Calculated properties

LAK gives Zr2SnP (P63/mmc) a N(E) within ~0.2 eV of EF of 0.657 states/eV per atom. DFT-LDA predicts that Ba2Ag2Pd2Sb3 (I-4m2) (remark: doubtful: it includes the strain energy of another functional's geometry) has a ΔEf of -0.60 eV per atom. r2SCAN meta-GGA gives Rh5Al3 (Cmmm) ((001) biaxial strain, ε∥ = +1%, ε⊥ = 0) an average nearest-neighbor distance of 2.575 Å, a shortest bond length from Al to its first coordination sphere of 2.506 Å and a d_max from Al to its first coordination shell of 3.240 Å. r2SCAN+rVV10 gives LiVPtCd (F-43m) a volume per atom of 14.8 Å^3/atom. DFT-LDA predicts that CdClI (C2/m) has a me* of 0.26 m₀. r2SCAN meta-GGA predicts that Hf2PdNiSi4 (Pm) has a ΔEf of -0.40 eV per atom. HSE06 hybrid DFT predicts that CaCuBi (P4/nmm) (remark: doubtful: it includes the strain energy of another functional's geometry) has a ΔEf of -0.60 eV per atom. PET-OMat-S (machine-learned potential) gives TaRh (P21/m) a bulk modulus B0 of 224 GPa. HSE06 hybrid DFT predicts that HgSe (P3221) (+2.4% uniaxial strain along [1-100]) has a theoretical lowest direct bandgap of 2.139 eV. Experimentally, unstrained HgSe (F-43m) has a band gap of 0.0 eV (zero-gap material). r2SCAN meta-GGA gives Fe6CoPt2Ni (P4mm) (pressurized to 2.5 GPa) a N(E) within ~0.2 eV of EF of 0.620 states/eV per atom, a spin polarization near EF of -58.71 % and a maximum atom-resolved spin moment of 3.271 μB. WC predicts that VS (P63mc) (spins up-down-up-down) has a N(E) within ~0.4 eV of EF of 0.794 states/eV per atom, a maximum atom-resolved spin moment of 1.775 μB and a total energy difference ΔE relative to the FM-initialised state of -22.43 meV per V atom. HSE06 hybrid DFT gives Pb3Zn3SeTe5 (Cm) (in the Pb3Cd3SeTe5 lattice) a theoretical lowest direct bandgap of 0.989 eV. HSE06 hybrid DFT predicts that Ru3PtAl4 (R-3m) has a N(E) within ~0.2 eV of EF of 0.193 states/eV per atom. r2SCAN meta-GGA predicts that BiOF (R-3m) has a me* of 0.52 m₀. DFT (PBEsol) gives Li2CsAsI6 (R-3) (remark: doubtful) a me* of 1.18 m₀. r2SCAN+rVV10 gives BaHgSb2 (P4/nmm) (remark: doubtful: it includes the strain energy of another functional's geometry) a ΔEf of -0.64 eV per atom. MACE-MPA-0 (machine-learned potential) gives YNiZn4 (F-43m) a ΔEf of -0.19 eV per atom. HSE06 hybrid DFT gives W2MoSi2 (P4/mbm) a volume per atom of 14.2 Å^3/atom. BEEF-vdW predicts that Hf4WN4 (I4/m) has a volume per atom of 12.4 Å^3/atom. BEEF-vdW predicts that La2NiP (Pnma) has a volume per atom of 23.8 Å^3/atom. r2SCAN meta-GGA predicts that NbCuAl (Imma) (in the ZrCuAl lattice) (remark: doubtful: two programs disagree under PBEsol) has a N(E) within ~0.2 eV of EF of 0.557 states/eV per atom. AM05 gives Sc5RhAu4 (P4/mmm) (remark: doubtful: it includes the strain energy of another functional's geometry) a ΔEf of -0.85 eV per atom. r2SCAN meta-GGA gives SrSO (Imm2) a ΔEf of -1.92 eV per atom. HSE06 hybrid DFT predicts that CaMg2CdSe4 (Fmmm) has a crystallographic density Dx of 4.725 g/cc, an average nearest-neighbor distance of 2.787 Å, a cell parameter a of 5.686 Å, a unit-cell parameter c of 11.24 Å and a mean Cd-site bond distance (CN = 6) of 2.808 Å.